DFT results

Na2GaAlO4 (I-4) was studied in TM, where its mean electron effective mass equals 0.37 electron masses.
Within PET-MAD-S 1.6 (machine-learned potential), V2W3N5 (P-6m2) is found to have a lowest optical phonon at the zone centre (negative if imaginary) of 70.39 cm⁻¹.
Within r2SCAN meta-GGA, RbPtO6Br (P312) is found to have a volume of 15.7 Å³ per atom.
Within r2SCAN meta-GGA, Ca4Pt2FeNiN2 (I4/mmm) (+1.6% biaxial strain in the (001) plane) is found to have a volume of 18.0 Å³ per atom.
Within HSE06 hybrid DFT, PtRuCuAl (P4_2/mmc) (remark: doubtful) is found to have a formation energy of -0.53 eV per atom.
Within r2SCAN meta-GGA, ilmenite SnTiO3 (remark: doubtful) is found to have a mean lattice thermal conductivity at 300 K of 9.177 W/(m K) and a mean lattice thermal conductivity at 300 K with a single isotope of each element of 9.272 W/(m K).
InAlB2N4 (Pm) (-2.25% uniaxial strain along [001], other dimensions held) was studied in DFT-LDA, where its theoretical band gap equals 2.41 eV.
Within DFT (PBEsol), BaZnMgTe3 (Cmcm) (remark: doubtful: the gap is so narrow that the bands may be inverted) is found to have a mean electron effective mass of 0.12 electron masses.
Within HSE12, TiNbRu2 (P4/mmm) (+1.2% shear strain between [100] and [001]) is found to have a density of states within about 0.2 eV of the Fermi level of 0.389 states/eV per atom, a mean Fermi velocity of 6.073 10⁵ m/s, an energy relative to the unstrained cell of 0.723 meV/atom and a shear stress of 1.302 GPa.
TiAl7 (Fm-3m) was studied in DFT (PBEsol), where its volume equals 15.9 Å³ per atom.
Within HSE06 hybrid DFT, MgZn5 (P-6m2) is found to have a formation energy of 0.02 eV per atom.
LaRh2AsP (I4mm) was studied in DFT (PBEsol), where its elastic constant C33 equals 101.6 GPa, its elastic constant C44 equals 32.65 GPa, its Drude plasma energy (mean over directions) equals 4.183 eV, its Drude plasma energy (in the basal plane) equals 3.798 eV, its Drude plasma energy (along c) equals 4.863 eV and its resistivity times mean free path, ρλ (mean over directions) equals 11.87 10⁻¹⁶ Ω m².
ScNb2Mn3 (P4/mmm) was studied in r2SCAN meta-GGA, where its density of states within about 0.2 eV of the Fermi level equals 0.815 states/eV per atom, its spin polarisation near the Fermi level equals -26.03 % and its largest spin moment on one atom equals 3.372 μB.
InAl2NP2 (I-4m2) (-1.5% uniaxial strain along [001]) was studied in r2SCAN meta-GGA, where its lattice constant a equals 3.748 Å, its lattice constant c equals 15.09 Å, its density equals 3.833 g/cm³, its mean distance to the nearest neighbour equals 2.203 Å, its shortest distance from P to its first shell of neighbours equals 2.319 Å and its longest distance from P to its first shell of neighbours equals 2.475 Å.
Within r2SCAN meta-GGA, HfGeS2 (R-3m) (on the lattice of HfSnS2) is found to have a theoretical band gap of 0.00 eV.
Within HSE06 hybrid DFT, ZnCd3Te3S (Cm) is found to have a theoretical smallest direct gap of 1.597 eV.
Within OFR2, Ti2Mo2N3 (I4/mmm) is found to have a volume of 10.6 Å³ per atom.
Within PET-OMat-S (machine-learned potential), Sr2Ru4Si3Ge (Amm2) is found to have a bulk modulus of 72 GPa.
MgCdCu4O6 (Pmm2) was studied in DFT-LDA, where its volume equals 10.5 Å³ per atom.
Within WC, RuGa2 (Fddd) (+1.5% biaxial strain in the (001) plane) is found to have a volume of 14.4 Å³ per atom.
Within MS2, CdYZn4 (P6/mmm) (on the lattice of MgYZn4) is found to have a density of states within about 0.2 eV of the Fermi level of 0.431 states/eV per atom.
Within PET-OMat-S (machine-learned potential), KPbIrH6 (P3m1) (remark: doubtful: it relaxed to a cell whose proportions differ from the given one's by over 8%) is found to have a bulk modulus of 13 GPa.
Within r2SCAN+D3(BJ), SiGe3S8 (P1) is found to have a volume of 23.9 Å³ per atom.
ZrNb2W (P4/mmm) was studied in vdW-DF-cx, where its density of states within about 0.2 eV of the Fermi level equals 1.307 states/eV per atom and its mean Fermi velocity equals 4.207 10⁵ m/s.